Calculated properties

| crystal | symmetry | system | method | remark | result | observed |
|---|---|---|---|---|---|---|
| Al2Gd | Fd-3m | - | DFT-PBEsol | - | theoretical density 5.840 g cm⁻³; mean nearest-neighbor separation 2.928 Å; lattice parameter along the a axis 7.832 Å; average distance from Gd to its 16 nearest neighbors 3.283 Å | density 5.689 g/cm³ (X-ray density), a = 7.9 Å (Cu2Mg type) |
| Zn2Sc3Y3N2 | R-3m | 2:2 superlattice | optB88-vdW | - | mean density of states in a window of roughly ±0.4 eV centred on E_F 0.778 states/eV per atom | - |
| A15 PdTi3 | - | - | vdW-DF3-opt1 | doubtful: it includes the strain energy of another functional's geometry | E_f -0.37 eV atom⁻¹ | - |
| TaTeSe3 | Ama2 | - | DFT-PBEsol | - | lattice parameter along the a axis 6.447 Å; cell length b 8.445 Å; unit-cell parameter c 8.720 Å; theoretical density 7.631 g cm⁻³; mean nearest-neighbor separation 2.659 Å; average distance from Se to its 3 nearest neighbors 2.663 Å | - |
| NbInO4 | P2_12_12 | - | SevenNet-0 (machine-learned potential) | - | E_f -2.14 eV atom⁻¹ | - |
| Ag2RhRuW4 | Pmma | 2:2 superlattice | DFT-PBEsol | - | E_f 0.37 eV atom⁻¹ | - |
| AgAl | P-6m2 | 1:1 superlattice | hybrid DFT (HSE06) | - | incompressibility 94 GPa | - |
| PtNi4 | I4/m | - | DFT (LDA) | - | mean density of states in a window of roughly ±0.4 eV centred on E_F 1.529 states/eV per atom; spin polarisation of the electronic states near the Fermi level -55.40 %; largest on-site spin moment 0.671 μ_B | - |
| CuCaSb | F-43m | - | DFT-PBEsol | - | E_f -0.63 eV atom⁻¹ | - |
| Ti3Si | Pmmn | - | TPSS | doubtful: the average over energy may be far from the value at the Fermi level itself, and can even change the other way | mean density of states in a window of roughly ±0.4 eV centred on E_F 0.915 states/eV per atom | - |
| Al3Co4Si | P4/mmm | - | DFT (LDA) | - | magnetization M 0.06 Bohr magnetons per atom | - |
| ZnMgBa2N | P4/mmm | - | HSE12 | - | mean density of states in a window of roughly ±0.4 eV centred on E_F 0.537 states/eV per atom | - |
| KRbBr2F2 | Cmme | 2 + 2 superlattice | hybrid DFT (HSE06) | - | theoretical density 3.414 g cm⁻³; mean nearest-neighbor separation 2.519 Å; lattice parameter along the a axis 5.655 Å; cell length b 19.73 Å; unit-cell parameter c 11.24 Å; average distance from Rb to its 5 nearest neighbors 2.853 Å | - |
| MnCoRu4Sb2 | P4/mmm | 2 + 2 superlattice | DFT-PBEsol | not the ground state | magnetization M 0.68 Bohr magnetons per atom | - |
| FeVNb | Pmmn | 2:2 superlattice | DFT-PBEsol | - | theoretical density 8.225 g cm⁻³; mean nearest-neighbor separation 2.503 Å; lattice parameter along the a axis 2.862 Å; cell length b 8.967 Å; unit-cell parameter c 6.284 Å; average distance from V to its 14 nearest neighbors 2.733 Å | - |
| Nb6TeS | P-3 | 3:3 superlattice | r2SCAN+SOC | - | mean density of states in a window of roughly ±0.4 eV centred on E_F 0.530 states/eV per atom | - |